r²SCAN predicts that an O atom (bonded to 1 In and 2 Ga; 2.73 Å from the defect) at an O vacancy holding two H (charge +2; as one H on metal and a hydroxyl; the missing O was bonded to 2 In and 2 Zn; nearest metals In at 1.9 Å, In at 2.1 Å, Zn at 2.4 Å, Zn at 3.1 Å and Ga at 3.6 Å) in amorphous InGaZnO4 of low density (5.53 g/cm³) (remark: such values missed their lab check; a learned potential made the glass) has a ¹⁷O C_Q of 5.74 MHz and a ηQ of 0.22. HSE06 on r2SCAN geometries predicts that an O atom (of a hydroxyl; neighbours In at 2.21 Å (which has 5 O), In at 2.25 Å (6 O); H at 0.968 Å; 0.97 Å from the defect) at interstitial H (charge -1; as a hydroxyl; nearest metals In at 2.6 Å, In at 2.6 Å, Zn at 2.7 Å, Zn at 2.8 Å and Zn at 3.0 Å) in amorphous In-Ga-Zn-O (In:Ga:Zn = 2:1:2) (remark: such values missed their lab check; a learned potential made the glass; it may ionize in a larger cell; metals trap two of the electrons, and in HSE06 such forms are almost never as stable as charge +1; includes a lasting rearrangement of the glass) has a ¹⁷O C_Q of -6.71 MHz and a ηQ of 0.13. LAK on r2SCAN geometries predicts that an O atom (bonded to 1 In, 2 Ga and 1 Zn; 2.70 Å from the defect) at interstitial H (charge -1; as H on metal; nearest metals Zn at 1.7 Å, In at 1.8 Å, Zn at 2.6 Å, Ga at 3.2 Å and Zn at 3.2 Å) in amorphous In-Ga-Zn-O (In:Ga:Zn = 1:1:4) (remark: such values missed their lab check; a learned potential made the glass; usually not the lowest form at this charge) has a ¹⁷O C_Q of 0.87 MHz. HSE06 on r2SCAN geometries predicts that an O atom (bonded to 3 Ga; 2.85 Å from the defect) at an O vacancy holding two H (charge 0; as two H on metals; the missing O was bonded to 3 Ga; nearest metals Ga at 1.9 Å, Ga at 2.0 Å, Ga at 2.4 Å, Ga at 3.3 Å and Ga at 3.4 Å) in a-GaZnO (Ga:Zn = 2:1) (remark: such values missed their lab check; a learned potential made the glass) has a ¹⁷O C_Q of 6.21 MHz. r2SCAN with semicore states gives an O atom (bonded to 2 In and 1 Ga at 1.93 to 2.10 Å) in a-InGaO (In:Ga = 3:1) (pristine, quenched model 2) (remark: such values missed their lab check; a learned potential made the glass) a ¹⁷O C_Q of 2.80 MHz. r²SCAN predicts that an O atom (bonded to 2 Ga and 2 Zn; 3.34 Å from the defect) at interstitial H (charge -1; as H on metal; nearest metals Zn at 1.7 Å, In at 1.9 Å, Zn at 2.3 Å, Zn at 2.9 Å and Ga at 3.1 Å) in amorphous In-Ga-Zn oxide (In:Ga:Zn = 1:1:2) (remark: such values missed their lab check; a learned potential made the glass; usually not the lowest form at this charge; includes a lasting rearrangement of the glass) has a ¹⁷O C_Q of 2.58 MHz and a ηQ of 0.21. r²SCAN gives an O atom (bonded to 3 In; 3.57 Å from the defect) at an O vacancy (charge 0; the missing O was bonded to 1 In and 2 Ga; nearest metals Ga at 1.5 Å, Ga at 1.5 Å, In at 2.3 Å, Ga at 2.7 Å and Ga at 3.5 Å) in amorphous In-Ga-Zn-O (In:Ga:Zn = 2:3:1) (remark: such values missed their lab check; a learned potential made the glass) a ¹⁷O C_Q of 3.44 MHz and a ηQ of 0.49. HSE06 on r2SCAN geometries predicts that an O atom (bonded to 2 In and 1 Ga; 3.84 Å from the defect) at interstitial H (charge -1; as H on metal; nearest metals Zn at 1.6 Å, In at 1.8 Å, In at 3.0 Å, Ga at 3.2 Å and In at 3.2 Å) in amorphous In-Ga-Zn-O (In:Ga:Zn = 4:1:1) (remark: such values missed their lab check; a learned potential made the glass; usually not the lowest form at this charge) has a ¹⁷O C_Q of 3.65 MHz. HSE06 on r2SCAN geometries gives an O atom (bonded to 2 In and 1 Ga; 2.70 Å from the defect) at an O vacancy holding one H (charge +1; as H on metal; the missing O was bonded to 2 In and 2 Zn; nearest metals In at 1.9 Å, Zn at 1.9 Å, In at 2.4 Å, Zn at 2.4 Å and Zn at 3.7 Å) in amorphous In-Ga-Zn oxide (In:Ga:Zn = 2:1:3) (remark: such values missed their lab check; a learned potential made the glass) a ¹⁷O C_Q of 4.15 MHz. HSE06 on r2SCAN geometries gives an O atom (bonded to 3 In at 2.06 to 2.10 Å) in amorphous In-Ga-Zn-O (In:Ga:Zn = 10:1:1) (pristine, quenched model 1) (remark: such values missed their lab check; a learned potential made the glass) a ¹⁷O C_Q of 5.96 MHz. LAK on r2SCAN geometries gives an O atom (bonded to 2 In and 2 Zn at 1.90 to 2.18 Å) in amorphous In-Ga-Zn oxide (In:Ga:Zn = 3:1:2) (defect-free, quenched sample 6) (remark: such values missed their lab check; a learned potential made the glass; the sign means little, as η is near 1) a ¹⁷O C_Q of -2.21 MHz. LAK on r2SCAN geometries gives an O atom (bonded to 2 In and 1 Ga; 3.94 Å from the defect) at interstitial H (charge +1; as a hydroxyl; nearest metals Ga at 2.3 Å, Ga at 2.4 Å, Ga at 2.5 Å, In at 3.1 Å and In at 3.2 Å) in a-InGaO (In:Ga = 1:5) (remark: such values missed their lab check; a learned potential made the glass) a ¹⁷O C_Q of 4.89 MHz. HSE06 on r2SCAN geometries predicts that an O atom (bonded to 3 Ga; 3.95 Å from the defect) at interstitial H (charge -1; as a hydroxyl; nearest metals Ga at 2.4 Å, Ga at 2.7 Å, Ga at 2.8 Å, Ga at 2.9 Å and Ga at 3.1 Å) in am-Ga2O3 (remark: such values missed their lab check; a learned potential made the glass; metals trap two of the electrons, and in HSE06 such forms are almost never as stable as charge +1) has a ¹⁷O C_Q of 5.38 MHz. HSE06 on r2SCAN geometries gives an O atom (bonded to 1 Ga and 2 Zn; 3.76 Å from the defect) at interstitial H (charge +1; as a hydroxyl; nearest metals Zn at 2.4 Å, In at 2.4 Å, Zn at 2.6 Å, Ga at 2.7 Å and Zn at 2.9 Å) in amorphous In-Ga-Zn oxide (In:Ga:Zn = 2:2:1) (remark: such values missed their lab check; a learned potential made the glass) a ¹⁷O C_Q of 3.28 MHz. HSE06 on r2SCAN geometries predicts that an O atom (bonded to 2 Ga and 1 Zn; 3.22 Å from the defect) at interstitial H (charge -1; as a hydroxyl; nearest metals Zn at 2.5 Å, Zn at 2.5 Å, In at 2.6 Å, In at 2.9 Å and In at 3.0 Å) in amorphous In-Ga-Zn-O (In:Ga:Zn = 4:2:3) (remark: such values missed their lab check; a learned potential made the glass; it may ionize in a larger cell; metals trap two of the electrons, and in HSE06 such forms are almost never as stable as charge +1) has a ¹⁷O C_Q of 5.93 MHz. HSE06 on r2SCAN geometries gives an O atom (bonded to 1 In, 1 Ga and 2 Zn; 2.81 Å from the defect) at an O vacancy holding one H (charge -1; as H on metal; the missing O was bonded to 1 Ga and 2 Zn; nearest metals Zn at 1.6 Å, Ga at 1.6 Å, Zn at 2.2 Å, Zn at 2.6 Å and In at 3.3 Å) in amorphous In-Ga-Zn-O (In:Ga:Zn = 2:1:1) (remark: such values missed their lab check; a learned potential made the glass; the structure isn't a minimum in HSE06; it may ionize in a larger cell; metals trap two of the electrons, and in HSE06 such forms are almost never as stable as charge +1) a ¹⁷O C_Q of 4.00 MHz. r²SCAN predicts that an O atom (bonded to 2 In and 1 Zn; to 2 In, 1 Ga and 1 Zn without the defect; 1.68 Å from the defect) at an O vacancy holding one H (charge +1; as H on metal; the missing O was bonded to 3 In and 1 Zn; nearest metals In at 2.0 Å, In at 2.2 Å, Zn at 2.2 Å, In at 2.7 Å and In at 3.5 Å) in amorphous In-Ga-Zn-O (In:Ga:Zn = 5:1:3) (remark: such values missed their lab check; a learned potential made the glass) has a ¹⁷O C_Q of 2.90 MHz and a ηQ of 0.42. LAK on r2SCAN geometries gives an O atom (bonded to 2 Ga and 1 Zn; 3.04 Å from the defect) at an O vacancy holding two H (charge 0; as two H on metals; the missing O was bonded to 1 Ga and 3 Zn; nearest metals Ga at 1.9 Å, Zn at 2.0 Å, Zn at 2.0 Å, Zn at 2.3 Å and Ga at 3.4 Å) in amorphous In-Ga-Zn-O (In:Ga:Zn = 1:3:6) (remark: such values missed their lab check; a learned potential made the glass) a ¹⁷O C_Q of 4.55 MHz. r²SCAN gives an O atom (bonded to 3 In and 2 Zn; 3.88 Å from the defect) at interstitial H (charge -1; as a hydroxyl; nearest metals In at 2.5 Å, In at 2.8 Å, In at 2.8 Å, In at 3.1 Å and In at 3.4 Å) in amorphous In-Zn oxide (In:Zn = 2:1) (remark: such values missed their lab check; a learned potential made the glass; metals trap two of the electrons, and in HSE06 such forms are almost never as stable as charge +1; includes a lasting rearrangement of the glass) a ¹⁷O C_Q of -0.71 MHz and a ηQ of 0.70. LAK on r2SCAN geometries gives an O atom (bonded to 1 Ga and 2 Zn; 2.65 Å from the defect) at interstitial H (charge -1; as H on metal; nearest metals Zn at 1.7 Å, Zn at 1.7 Å, Zn at 2.6 Å, Ga at 2.6 Å and Zn at 3.4 Å) in amorphous Ga-Zn oxide (Ga:Zn = 1:2) (remark: such values missed their lab check; a learned potential made the glass; usually not the lowest form at this charge) a ¹⁷O C_Q of 4.86 MHz. LAK on r2SCAN geometries gives an O atom (bonded to 4 Zn; 3.84 Å from the defect) at interstitial H (charge +1; as a hydroxyl; nearest metals Zn at 2.4 Å, Zn at 2.4 Å, Zn at 2.4 Å, Zn at 2.5 Å and Zn at 2.5 Å) in a-InZnO (In:Zn = 1:5) (remark: such values missed their lab check; a learned potential made the glass) a ¹⁷O C_Q of 2.61 MHz. r²SCAN predicts that an O atom (bonded to 3 In; 3.03 Å from the defect) at an O vacancy holding two H (charge +2; as one H on metal and a hydroxyl; the missing O was bonded to 3 In; nearest metals In at 1.8 Å, In at 2.5 Å, In at 2.7 Å, Zn at 3.3 Å and In at 3.5 Å) in amorphous In-Ga-Zn-O (In:Ga:Zn = 3:1:1) (remark: such values missed their lab check; a learned potential made the glass) has a ¹⁷O C_Q of 4.95 MHz and a ηQ of 0.65. HSE06 on r2SCAN geometries predicts that an O atom (bonded to 2 In and 2 Zn; 2.78 Å from the defect) at an O vacancy holding one H (charge +1; as H on metal; the missing O was bonded to 1 In and 3 Zn; nearest metals Zn at 1.9 Å, Zn at 2.0 Å, Zn at 2.2 Å, In at 2.4 Å and Zn at 3.0 Å) in a-InZnO (In:Zn = 1:1) (remark: such values missed their lab check; a learned potential made the glass) has a ¹⁷O C_Q of -2.32 MHz. r²SCAN gives an O atom (bonded to 1 In and 2 Ga; 2.78 Å from the defect) at an O vacancy (charge +2; the missing O was bonded to 1 In and 2 Ga; nearest metals In at 2.2 Å, Ga at 2.7 Å, Ga at 2.8 Å, In at 3.3 Å and Ga at 3.5 Å) in amorphous In-Ga-Zn oxide (In:Ga:Zn = 1:4:1) (remark: such values missed their lab check; a learned potential made the glass) a ¹⁷O C_Q of -4.60 MHz and a ηQ of 0.52. HSE06 on r2SCAN geometries gives an O atom (bonded to 2 In and 1 Ga at 1.85 to 2.15 Å) (the higher in coupling of 2 such) in a-InGaO (In:Ga = 1:1) (pristine, quenched model 4) (remark: such values missed their lab check; a learned potential made the glass) a ¹⁷O C_Q of 5.44 MHz. r²SCAN gives an O atom (bonded to 1 In and 2 Ga; 2.79 Å from the defect) at interstitial H (charge -1; as a hydroxyl; nearest metals Ga at 2.3 Å, In at 2.5 Å, Ga at 2.6 Å, In at 2.8 Å and Ga at 2.9 Å) in amorphous In-Ga-Zn oxide (In:Ga:Zn = 1:2:1) (remark: such values missed their lab check; a learned potential made the glass; it may ionize in a larger cell; metals trap two of the electrons, and in HSE06 such forms are almost never as stable as charge +1; includes a lasting rearrangement of the glass) a ¹⁷O C_Q of 5.68 MHz and a ηQ of 0.26.